| Crystal | Space group | Functional | Remark | Hole eff. mass (directional harmonic avg.) [m0] |
|---|---|---|---|---|
| tetragonal ordered MgZr₀.₅Ti₀.₅O₃ | P4/mmm, #123 | hybrid DFT (HSE06) | doubtful | 1.556 |